| compound | space group | case | method | remark | result |
|---|---|---|---|---|---|
| InGaZnO4 (amorphous) | - | O atom (bonded to 1 In and 2 Ga; 2.45 Å from the defect) at an O vacancy holding one H (charge -1; as H on metal; the missing O was bonded to 3 In and 1 Ga; nearest metals Ga at 1.5 Å, Zn at 1.9 Å, Ga at 2.2 Å, Zn at 3.2 Å and Ga at 3.3 Å) | DFT-r2SCAN | such values missed their lab check; a learned potential made the glass; metals trap two of the electrons, and in HSE06 such forms are almost never as stable as charge +1 | NQCC C_Q for ¹⁷O 6.29 MHz; EFG tensor asymmetry 0.34 |
| the gas-phase reaction MoF3Cl2 → MoF2Cl2 + F | - | - | PBE0-D3(BJ) | - | BDE at 298 K 350.2 kJ/mol; entropy of reaction, ΔS_rxn (T = 298 K, P = 1 bar) 146 J/(mol K) |
| 3C-SiC | - | Ge_{Si}, atoms exchanged with reservoirs of the pure elements | DFT-HSE06 | not checked against measurements | E_form (EF at midgap) 1.36 eV; favoured charge state with the Fermi energy at the middle of the band gap 0.00 e; ΔEf(q = 0) with the Fermi energy at the VBM 1.36 eV |
| SrNi2Sb2 | I4/mmm | r2SCAN structure | PBEsol + Boltzmann transport with a constant mean free path | the same calculation in r2SCAN missed its lab check | 295 K ordinary Hall coeff. (low field, B along a, − for electrons, + for holes) 2.21 ×10⁻¹⁰ m³/C; low-field ordinary Hall coeff. (295 K, B ∥ c, n-type negative) 0.022 ×10⁻¹⁰ m³/C; orientationally averaged weak-field ordinary Hall coefficient at 295 K 1.48 ×10⁻¹⁰ m³/C |